We ran DFT (r2SCAN) on InGaAl3O8 in Cm (remark: doubtful: the cell and its end members may not have kept one structure) and found that its Ga$_2$Al$_3$O$_8$–In$_2$Al$_3$O$_8$ mixing energy (C2/m endmembers as reference) is 48.14 meV/atom. When the alpha-WP$_2$ (010) surface (6.3 Å film) is calculated with optB88-vdW, the density of states within about 0.2 eV of the Fermi energy is 0.580 states/eV per atom. When tetragonal Ta-Nb-Zn compound TaNb$_3$Zn$_4$ in No. 107 is calculated with mBEEF, the theoretical energy gap is 0.00 eV. We ran HISS on the (001) surface of WIr8 in I4/mmm (3.8 Å film) and found that its E$_{vac}$ − E$_F$ is 5.76 eV. We ran DFT (r2SCAN) on orthorhombic cobalt nickel silicide (CoNiSi$_2$) in No. 26 and found that its density of states within about 0.2 eV of the Fermi energy is 0.311 states/eV per atom. We ran hybrid DFT (HSE06) on the (11-20) surface plane of trigonal europium aluminum germanide (EuAl$_2$Ge$_2$) in No. 164 (4.2 Å film) and found that its E$_{vac}$ − E$_{VBM}$ is 4.26 eV. We ran r2SCAN-L on Tl$_{\mathrm{i}}^{×}$ in trigonal rubidium mercury thallium chloride (RbHgTlCl$_6$) in No. 149 (27-atom cell, from the pure elements) (remark: doubtful: it includes the strain energy of another functional's geometry) and found that its E$_f$ is -0.62 eV. When Ag$_{\mathrm{Au}}$ (14-fold site) in monoclinic Ba-Au-Cu compound BaAu$_8$Cu$_4$ in No. 12 (1 in 16) is calculated with MACE-MPA-0 (machine-learned potential), the substitution energy is 0.08 eV.